* HfO2 (Pca21), interstitial H next to interstitial O, charge +1, at a 3-fold site of O, C1 symmetry, atom: the defect's O, with 1 O and 3 Hf as neighbours: r2SCAN meta-GGA (remark: the structure may be metastable in r2SCAN) largest eigenvalue of the on-site force-constant matrix (all other atoms held fixed) 31.3 eV/Å², middle eigenvalue of the on-site force-constant matrix with all other atoms held fixed 19.0 eV/Å², lowest eigenvalue of the single-atom Hessian (all other atoms frozen) 4.76 eV/Å²
* cubic Y₂O₃ (Ia3̄), nitrogen replacing oxygen (NO), charge -1, C1 symmetry, atom: the defect's N, with 4 Y as neighbours: r2SCAN meta-GGA largest eigenvalue of the on-site force-constant matrix (all other atoms held fixed) 18.7 eV/Å², middle eigenvalue of the on-site force-constant matrix with all other atoms held fixed 12.4 eV/Å², lowest eigenvalue of the single-atom Hessian (all other atoms frozen) 10.7 eV/Å²
* alpha-quartz SiO2 (P3221), Zr on Si's site next to interstitial O, charge -1, C1 symmetry, atom: the defect's O, with 1 Si, 1 O and 1 Zr as neighbours: r2SCAN meta-GGA largest eigenvalue of the on-site force-constant matrix (all other atoms held fixed) 17.4 eV/Å², middle eigenvalue of the on-site force-constant matrix with all other atoms held fixed 15.3 eV/Å², lowest eigenvalue of the single-atom Hessian (all other atoms frozen) 5.35 eV/Å²
* c-Si, zinc at a substitutional site complexed with interstitial fluorine (Zn_Si–Fᵢ), charge +1, C1 symmetry, atom: the defect's F, with 1 Si and 1 Zn as neighbours: r2SCAN meta-GGA (remark: a nearby empty level may soften the modes too much) largest eigenvalue of the on-site force-constant matrix (all other atoms held fixed) 27.7 eV/Å², middle eigenvalue of the on-site force-constant matrix with all other atoms held fixed 1.09 eV/Å², lowest eigenvalue of the single-atom Hessian (all other atoms frozen) 0.70 eV/Å²
* 4H-SiC (P6₃mc), interstitial nitrogen (Nᵢ), 4H polytype, charge -1, C1 symmetry, atom: the defect's N, with 1 C and 3 Si as neighbours: r2SCAN meta-GGA largest eigenvalue of the on-site force-constant matrix (all other atoms held fixed) 63.8 eV/Å², middle eigenvalue of the on-site force-constant matrix with all other atoms held fixed 25.2 eV/Å², lowest eigenvalue of the single-atom Hessian (all other atoms frozen) 4.08 eV/Å²
* anatase TiO2 (I41/amd), N on O's site next to interstitial H, charge 0, Cs symmetry, atom: the defect's N, with 1 H and 3 Ti as neighbours: r2SCAN meta-GGA largest eigenvalue of the on-site force-constant matrix (all other atoms held fixed) 42.5 eV/Å², middle eigenvalue of the on-site force-constant matrix with all other atoms held fixed 24.0 eV/Å², lowest eigenvalue of the single-atom Hessian (all other atoms frozen) 12.2 eV/Å²
* HfSiO4 (I41/amd), F on O's site, charge +1, Cs symmetry, atom: the defect's F, with 1 Si and 2 Hf as neighbours: r2SCAN meta-GGA largest eigenvalue of the on-site force-constant matrix (all other atoms held fixed) 24.6 eV/Å², middle eigenvalue of the on-site force-constant matrix with all other atoms held fixed 6.38 eV/Å², lowest eigenvalue of the single-atom Hessian (all other atoms frozen) 3.54 eV/Å²
* baddeleyite (ZrO₂), nitrogen replacing oxygen complexed with silicon replacing zirconium (NO–SiZr), charge +3, at a 3-fold site of O, C1 symmetry, atom: the defect's Si, with 4 O and 1 N as neighbours: r2SCAN meta-GGA largest eigenvalue of the on-site force-constant matrix (all other atoms held fixed) 37.1 eV/Å², middle eigenvalue of the on-site force-constant matrix with all other atoms held fixed 30.2 eV/Å², lowest eigenvalue of the single-atom Hessian (all other atoms frozen) 22.9 eV/Å²
* beta-Si₃N₄ (P6₃/m), oxygen replacing nitrogen complexed with interstitial oxygen (O_N–Oᵢ), charge 0, Cs symmetry, atom: the defect's O with the shorter distance to its nearest Si, with 1 Si as neighbours: r2SCAN meta-GGA largest eigenvalue of the on-site force-constant matrix (all other atoms held fixed) 32.6 eV/Å², middle eigenvalue of the on-site force-constant matrix with all other atoms held fixed 6.03 eV/Å², lowest eigenvalue of the single-atom Hessian (all other atoms frozen) 3.75 eV/Å²
* alpha-Al₂O₃ (R3̄c), lanthanum replacing aluminum complexed with an oxygen interstitial (La_Al–Oᵢ), charge +1, C1 symmetry, atom: the defect's O, with 1 O, 1 Al and 1 La as neighbours: r2SCAN meta-GGA largest eigenvalue of the on-site force-constant matrix (all other atoms held fixed) 41.5 eV/Å², middle eigenvalue of the on-site force-constant matrix with all other atoms held fixed 20.9 eV/Å², lowest eigenvalue of the single-atom Hessian (all other atoms frozen) 7.39 eV/Å²
* monoclinic Ga₂O₃, carbon replacing oxygen complexed with tin replacing gallium (CO–SnGa), charge -1, at a 4-fold site of O and a 6-fold site of Ga, C1 symmetry, atom: the defect's C, with 3 Ga and 1 Sn as neighbours: r2SCAN meta-GGA largest eigenvalue of the on-site force-constant matrix (all other atoms held fixed) 34.2 eV/Å², middle eigenvalue of the on-site force-constant matrix with all other atoms held fixed 23.0 eV/Å², lowest eigenvalue of the single-atom Hessian (all other atoms frozen) 20.3 eV/Å²
* wurtzite GaN, phosphorus replacing nitrogen complexed with interstitial hydrogen (P_N–Hᵢ), charge +1, Cs symmetry, atom: the defect's H, with 1 N and 1 Ga as neighbours: r2SCAN meta-GGA (remark: the structure may be metastable in r2SCAN) largest eigenvalue of the on-site force-constant matrix (all other atoms held fixed) 37.9 eV/Å², middle eigenvalue of the on-site force-constant matrix with all other atoms held fixed 4.26 eV/Å², lowest eigenvalue of the single-atom Hessian (all other atoms frozen) 1.42 eV/Å², H − D isotopic difference in harmonic zero-point vibrational energy (ZPVE) 86 meV
* InGaZnO₄ (P2/m), gallium-on-zinc antisite defect complexed with an oxygen interstitial (Ga_Zn–Oᵢ), Ga and Zn ordered in rows, charge -1, C1 symmetry, atom: the defect's O, with 2 Ga and 1 Zn as neighbours: r2SCAN meta-GGA (remark: further local modes may be missing) largest eigenvalue of the on-site force-constant matrix (all other atoms held fixed) 41.7 eV/Å², middle eigenvalue of the on-site force-constant matrix with all other atoms held fixed 18.9 eV/Å², lowest eigenvalue of the single-atom Hessian (all other atoms frozen) 3.15 eV/Å²